Simulation summary

- RuNi₃ intermetallic in Pm3̄m, #221: LDA DOS near EF (about ±0.2 eV) 1.670 states/eV per atom, GH 117.3 GPa, Hill-averaged Young's modulus 309.2 GPa, C11 380.8 GPa, C12 234.3 GPa, C44 160.8 GPa